{"compound": "cubic PbCsBr3", "method": "PBEsol", "remark": "doubtful", "energy difference ΔE with respect to the Pnma phase [meV/atom]": 30.48}
{"compound": "tetragonal PbF2", "space_group": "No. 136", "method": "r²SCAN", "remark": "doubtful: it includes the strain energy of another functional's geometry", "energy difference ΔE with respect to the Pnma phase [meV/atom]": 94.21}